First-principles data

silicon (100) surface in the 2×1 reconstruction with one chlorine atom bonded to each dimer atom, C atom (in C2H6Ga; bonded to 3 H and Ga; one of 2 alike) of reacted GaMe3 (split into C2H6ClGa (with Cl from the slab, with no bond to the surface) and CH3 (on Si)), coverage 0.85 per nm² by PBEsol ΔSCF on r2SCAN+rVV10 geometries (remark: its lab check passed, but had no case like this; other products may be lower) => core-level C 1s binding energy (from the vacuum level of the adsorbate-free surface, calibrated to one measured line) 289.24 eV
clean CoSi$_{2}$(111) surface with Si–Co–Si trilayer termination, C atom (bonded to 2 H and C, and to Si of the surface; one of 2 alike) of intact adsorbed C2H4, coverage 0.91 per nm² by PBEsol ΔSCF on r2SCAN+rVV10 geometries (remark: its lab check passed, but had no case like this) => core-level C 1s binding energy (from the Fermi level, calibrated to one measured line) 283.65 eV
AlH2Cp adsorbed on Al/Ni-terminated NiAl(110) by optB88-vdW//rev-vdW-DF2 (remark: the same calculation in rev-vdW-DF2 missed its lab check on binding energies; some starts fell apart, so it may be short-lived) => harmonic free energy of adsorption at 10 Pa (200 °C) -0.67 eV, harmonic free energy of adsorption at 10 Pa (300 °C) -0.41 eV, harmonic free energy of adsorption at 10 Pa (400 °C) -0.16 eV
gaseous MoCp(OMe)⁺, quartet, cation of: (cyclopentadienyl)(methoxo)molybdenum by B2GP-PLYP-D3(BJ)//ωB97X-D3(BJ) (remark: the doublet is spin-contaminated, so the true gap may differ much) => electronic energy of the doublet relative to the quartet 0.49 eV
Ge(100)-(2×1), with one OH and one H on each dimer, and every OH on the same side of the row, band of the torsion of OH bonded to Ge (2 modes per cell), 1.3 nm² cell by PBEsol (remark: not checked against measurements; rough, from few k-points) => infrared intensity (per cell, summed over both in-plane directions) 270 km/mol
reaction Rh(hfac)(CO)2(g) + 9/2 HCHO(g) → Rh(s) + 3/2 C2H2(g) + 17/2 CO(g) + 1/2 H2(g) + 6 HF(g), hfac: hexafluoroacetylacetonate by r2SCAN+rVV10//rev-vdW-DF2 (remark: this method missed its lab check, putting depositions too far uphill) => electronic reaction energy 6.30 eV, reaction free energy with each gas at 1 bar (200 °C) -2.29 eV, reaction free energy with each gas at 1 bar (300 °C) -3.93 eV, reaction free energy with each gas at 1 bar (400 °C) -5.57 eV
the reaction MoI3* → MoI2* + I* on Mo(110) by harmonic transition-state theory on RPBE//rev-vdW-DF2 (remark: a bond is so stretched that an adsorbate may be little more than its pieces; the barrier may be too low, as DFT didn't follow the whole path) => log10 of the forward rate constant in s⁻¹ (200 °C) 11.1, log10 of the forward rate constant in s⁻¹ (300 °C) 11.3, log10 of the forward rate constant in s⁻¹ (400 °C) 11.5, log10 of the backward rate constant in s⁻¹ (300 °C, per site at unit coverages) 7.5
Si(001)-(2×1):H with a single C atom directly beneath the reaction site, reaction Ge2H6(g) + H* → GeH3* + GeH4(g) (exchange with a surface group; the molecule's Ge atom gives one of its own H atoms to the leaving group, and takes the surface's) at a surface Si atom, 2.36 nm² cell by transition-state theory on rev-vdW-DF2//r2SCAN+rVV10 (remark: not checked against measurements) => log10 of the rate constant of crossing the barrier in s⁻¹ (from the adsorbed state, 800 °C) 7.3
clean TiN(100) surface, bis(ethylbenzene)molybdenum adsorbed on a full inhibitor layer of 3-hexyne (bound by hexyne → C6H9* + ½ H2; 2.8 per nm²), 1.78 nm² cell by rev-vdW-DF2//r2SCAN+rVV10 (remark: not checked against measurements; a structure isn't fully relaxed; its electronic state is in doubt) => molecular adsorption energy (negative if bound) -0.72 eV
amorphous In-Ga-Zn oxide (In:Ga:Zn = 4:2:3), O atom (neighbours Ga at 1.87 Å (which has 4 O), Zn at 2.04 Å (4 O), In at 2.19 Å (6 O), In at 2.23 Å (6 O); 2.38 Å from the defect) at interstitial H (charge -1; as H on metal; nearest metals In at 1.8 Å, Zn at 1.8 Å, Ga at 2.8 Å, In at 2.9 Å and Zn at 3.0 Å) by r2SCAN ΔSCF (remark: not checked against measurements; a learned potential made the glass; usually not the lowest form at this charge; without the cell's charged background, about 0.2 eV higher per unit of positive charge) => core-level O 1s binding-energy shift (relative to its element's mean in the defect-free film) 0.17 eV
NH2 adsorbed on W(110), with half a layer of O in threefold hollows (2×1), coverage 0.88 per nm², intact by vdW-DF2 (remark: not checked against measurements) => adsorption energy (negative if bound) -3.12 eV
Mo(NH)F_ads + H_ads → Mo(NH)_ads + HF_ads on Mo$_{2}$N(001) (β phase, Mo/N-terminated) by rev-vdW-DF2 (remark: this method puts whole depositions too far uphill; the program warned about an electronic state) => reaction energy (each species adsorbed separately) 2.51 eV
slab model of the monoclinic HfO$_{2}$ (001) surface (P21/c, free-standing, 6 cation layers), with 1 × (O replaced by NH) on each face per 26 Å² cell by r2SCAN on r2SCAN+rVV10 geometries (remark: not checked against measurements) => surface energy (mean of both faces, relative to the crystal and free NH3 and H2O at 0 K) 2.42 J/m², energy relative to the bulk monoclinic (P21/c) phase and free NH3 and H2O at 0 K 664.3 meV per cation, energy change from the bare film (per O replaced by NH, taking up NH3 and giving off H2O, negative if favorable) 1.078 eV
InP (F-43m), under a constant hydrostatic pressure of 4 GPa, in tension along [111], other stresses relaxed, stress and strain counted from the hydrostatic state by r2SCAN (remark: past the first instability in r2SCAN) => strain enthalpy (at 17.5% tensile strain) 248.2 meV/atom, strain enthalpy (at 20% tensile strain) 310.7 meV/atom, strain enthalpy (at 22.5% tensile strain) 373.2 meV/atom
gaseous SbH2(OMe), name: dihydrido(methoxo)antimony by ωB97M-V//ωB97X-D3(BJ) (remark: not checked against measurements) => vertical ionization energy 9.87 eV, adiabatic ionization energy 9.02 eV, adiabatic electron affinity 0.02 eV, anion vertical detachment energy 0.49 eV
gaseous GaMe2(NHtBu), name: (tert-butylamido)dimethylgallium by ωB97M-V//ωB97X-D3(BJ) => change in the cation's energy on relaxing from the neutral's geometry -0.56 eV
SiH$_{3}$Cl adsorption on Ru/Si-terminated CsCl-type RuSi(110) by RPBE//rev-vdW-DF2 (remark: the same calculation in rev-vdW-DF2 missed its lab check; some starts fell apart, so it may be short-lived) => adsorption energy (negative if bound) -0.93 eV, formation energy (against SiH4(g), HCl(g) and H2(g)) -1.61 eV
an O vacancy near the interface of amorphous Al2O3 on amorphous InGaZn4O7, 4.1 Å into the amorphous Al2O3 from interface 1, at a site bonded to 3 Al by HISS (remark: one site in one model; shallow levels aren't counted; the defect moves or rebonds away from this site; a lower structure may be missing) => stable charge across the gap of amorphous InGaZn4O7 2 e
coincidence interface of Cu(111) with N-terminated WC-type TaN(0001), matched at 4:3 surface cells, rotated by 30°, TaN strained by -0.6% and -0.6% by PBEsol (remark: not checked against measurements; an idealized interface) => work of cleaving inside the Cu, leaving its interfacial layer attached 3.44 J/m²
oxygen interstitial (O_i) in amorphous In-Ga oxide with In:Ga = 3:1, charge 0, as a peroxide ion, with O bonded to Ga at 1.96 Å, In at 2.20 Å, and O bonded to Ga at 1.88 Å, In at 2.56 Å by r2SCAN (remark: a learned potential made the glass) => O-O bond length 1.488 Å, highest harmonic wavenumber of the defect's atoms, with the host held 878 cm-1, mean Bader charge of that O -0.71 e
rutile-type TiO$_{2}$–ZrO$_{2}$ superlattice with (001) interfaces, 5 and 1 cation planes in turn, stress-free, space group Cmcm by r2SCAN+rVV10 (remark: not checked against measurements; the rutile cell can't hold a distortion that may lower it) => effective coordination number of Zr 6, largest displacement of Zr from its ideal site 0.00 Å, largest displacement of O from its ideal site 0.12 Å
vacant O site with NH introduced, near the interface of amorphous Al$_{2}$O$_{3}$ on amorphous InGaZnO$_{4}$, 1.5 Å into the amorphous InGaZnO4 from interface 1 by r2SCAN (remark: one site in one model; this method missed its lab check) => N-H bond length (charge state +2) 1.021 Å, harmonic N-H stretch wavenumber (charge state +2) 3376 cm-1, anharmonic N-H stretch wavenumber (charge state +2) 3197 cm-1, harmonic N-D stretch wavenumber (charge state +2) 2467 cm-1, anharmonic N-D stretch wavenumber (charge state +2) 2371 cm-1
Pca2_1 ZrO$_{2}$:(La,Ti) with 6.25% La and 3.12% Ti on the cation sublattice and 1.56% charge-compensating V_O on the O sublattice, stress-free, one quasi-random Zr29La2TiO63 cell, single domain, axis 1 the long one and 3 along the polarization as counted from fluorite by PBEsol (remark: not checked against measurements) => piezoelectric constant d33 -2.8 pm/V, piezoelectric constant d31 -2.9 pm/V, piezoelectric constant d32 -3.5 pm/V, piezoelectric constant d15 -4.4 pm/V, piezoelectric constant d24 10.5 pm/V, piezoelectric constant d33,f of a clamped film (along c) -4.92 pm/V
amorphous Ga-Zn oxide (Ga:Zn = 1:2), Ga atom (bonded to 4 O; 2.37 Å from the defect) at interstitial H (charge -1; as a hydroxyl; nearest metals Zn at 2.4 Å, Ga at 2.4 Å, Zn at 2.4 Å, Zn at 2.7 Å and Zn at 2.7 Å) by r2SCAN (remark: not checked against measurements; a learned potential made the glass; metals trap two of the electrons, and in HSE06 such forms are almost never as stable as charge +1; without the cell's charged background, about 0.2 eV higher per unit of positive charge; with the core hole its sign may differ) => initial-state Ga 1s binding-energy shift (relative to its element's mean in the defect-free film) 0.01 eV, initial-state Ga 1s binding-energy shift (relative to the same atom without the defect) 0.12 eV